Cu₃Sn (P6₃/mmc, hexagonal) by GGA-PBEsol -> theoretical density 9.271 g/cc, average nearest-neighbor distance 2.601 Å, lattice parameter a 5.508 Å, unit-cell edge length c 4.218 Å, ⟨d⟩ from the Cu site to its 12 NNs 2.688 Å; vs experiment: Cu3Sn (phase not stated): density = 8.9 g/cm³ (298 K)
NaLiCuF6 (P-31m) by N12 -> magnetic moment 0.20 μB per atom
WTiSiC₃ (P3m1, trigonal) by r2SCAN meta-GGA -> lattice parameter a 3.177 Å, unit-cell edge length c 8.301 Å, theoretical density 6.769 g/cc, average nearest-neighbor distance 1.949 Å
Pb₂CuInO₃S (P4/nmm, tetragonal) by SG4 -> average volume per atom 16.0 Å^3/atom
Mn2Co2Ni5 (C2/m) by MACE-MPA-0 (machine-learned potential) -> bulk modulus B 162 GPa
V₂AlC MAX phase (P6₃/mmc, hexagonal) by r2SCAN meta-GGA -> average volume per atom 11.8 Å^3/atom
Mg2HfZrSb4 (P2/m) by PET-MAD-S 1.6 (machine-learned potential) -> average volume per atom 25.9 Å^3/atom
AuBe5-type LuCu₅ by GGA-PBEsol -> lowest zone-centre optic mode frequency (negative when imaginary) 105.3 cm^-1
Ti₃NbC₂N₂ (R3m, rhombohedral), ε = -4.5% along [11-20], all other strain components zero by PET-OMat-S (machine-learned potential) -> strain energy Es 32.60 meV/atom, applied uniaxial stress (σ > 0 for tension) -23.86 GPa
Zr₃TiC₂In₂ (P3m1, trigonal) by r2SCAN meta-GGA -> theoretical density 6.791 g/cc, average nearest-neighbor distance 2.466 Å, lattice parameter a 3.310 Å, unit-cell edge length c 14.83 Å, ⟨d⟩ from the In site to its 12 NNs 3.229 Å
CrB-type YGe (Cmcm) by AM05 (remark: doubtful: it includes the strain energy of another functional's geometry) -> formation enthalpy -0.95 eV atom⁻¹
IrPt₂PdSi₄ (Pm, monoclinic) by PET-OMAD-S (machine-learned potential) -> polycrystalline shear modulus in the Voigt-Reuss-Hill approximation 75.36 GPa, Young's modulus (Voigt–Reuss–Hill average) 199.7 GPa, ν_VRH 0.325, longitudinal sound speed in the polycrystalline material 5.045 km s⁻¹, polycrystalline transverse sound velocity 2.570 km s⁻¹, Debye temperature from elastic wave velocities 351.0 K
CuOF (Pna21) by HSE06+D3(BJ) -> formation enthalpy -0.62 eV atom⁻¹
Mg₃Ga₂O₆ (R3m, rhombohedral), constrained to the Mg₃In₂O₆ lattice by HSEsol -> electron effective mass m* 0.28 mₑ
La₈Au₂Ag (C2/m, monoclinic) by r2SCAN meta-GGA -> electronic DOS in a window of about ±0.4 eV centered on the Fermi energy 0.995 states/eV per atom
LaCuO₃ (R-3c, rhombohedral) by GGA-PBEsol -> R at 589 nm 42.54 %, refractive index n (λ = 589 nm) 1.407, k at 589 nm 2.000, refractive index n (λ = 193 nm) 2.007, k at 193 nm 0.721
MgCd₂SeTe₂ (Immm, orthorhombic) by WC -> calculated bandgap 0.00 eV
TiAg2Al (Fm-3m) by PBEsol+DMFT -> calculated bandgap 0.00 eV
YRh₂Al₂ (I4/mmm, tetragonal) by r2SCAN meta-GGA -> formation enthalpy -0.92 eV atom⁻¹
Cd₂GaBiO₆ (R3, rhombohedral) by GGA-PBEsol (remark: without LO-TO splitting) -> ω_max(Γ) 607 cm^-1
Nb₂SiC (P6₃/mmc, hexagonal), (0001) in-plane biaxial strain of +1% by r2SCAN meta-GGA -> strain perpendicular to the (0001) plane -1.014 %
HfCuGa (P-62m, hexagonal) by r2SCAN meta-GGA -> formation enthalpy -0.43 eV atom⁻¹
AgAu₃Bi₄O₈ (R-3m, rhombohedral) by r²SCAN+D3(BJ) -> orientationally averaged effective hole mass (harmonic average) 1.048 mₑ
MnFe₁₄Al (Cmmm, orthorhombic), ε = +1.5% along [001], all other strain components zero by GGA-PBEsol -> electronic DOS in a window of about ±0.4 eV centered on the Fermi energy 1.036 states/eV per atom, DOS spin polarization near EF 23.93 %, largest on-site spin moment 2.214 Bohr magnetons, applied uniaxial stress (σ > 0 for tension) 5.038 GPa